Simulation summary

(015)-oriented orthorhombic Y$_2$Sc$_3$Pd$_4$Si$_6$ surface (space group Immm) by r2SCAN -> surface formation energy 1.63 J/m^2
rhombohedral Ag$_3$ScCl$_6$ (space group R$\bar{3}$) by DD-r2SCANH with spin-orbit coupling -> calculated band gap 5.27 eV
orthorhombic Ac$_2$Ru (space group Pnma) by r2SCAN -> heat of formation -0.21 eV atom⁻¹
(001)-oriented monoclinic KGdPdO$_3$ surface (space group C2/m) by r2SCAN -> surface formation energy 0.45 J/m^2
kesterite Cu$_2$BeSnS$_4$ by r2SCAN -> crystallographic density D$_x$ 4.33 g/cm^3, formation energy with respect to competing phases 16 meV/atom, energy of cohesion 3.94 eV atom⁻¹
La3InO6 (space group R-3) by r2SCAN -> heat of formation -3.22 eV atom⁻¹
tetragonal La$_2$Ni$_4$GeP$_3$ (space group P4mm) by r2SCAN -> G 67 GPa, E-modulus 166 GPa
(11$\bar{2}$0)-oriented trigonal ordered Cd$_{0.2}$Zn$_{0.8}$Te surface (space group P3m1) by r2SCAN+rVV10 -> surface formation energy 0.36 J/m^2
rhombohedral Ce$_3$Pt$_4$ (space group R$\bar{3}$) by r2SCAN (remark: the magnetic order is undecided) -> maximum atomic magnetic moment μ$_{max}$ 0.86 μ_B, saturation magnetisation μ_0M_s 0.22 T, modulus of the electron spin polarization P(E$_F$) 62 %, ferromagnetic stabilization energy relative to the lowest competing magnetic order 4 meV per magnetic atom
rhombohedral MnPt$_7$N$_{16}$ (space group R$\bar{3}$) by r2SCAN -> heat of formation 0.29 eV atom⁻¹
trigonal Er$_2$NBr$_2$ (space group P$\bar{3}$m1) by r2SCAN+rVV10 -> crystallographic density D$_x$ 7.87 g/cm^3, formation energy with respect to competing phases -16 meV/atom, N(E$_F$) 0.27 per eV per atom
RuRh (space group P-3m1) by r2SCAN -> magnetic moment 0.00 μB/atom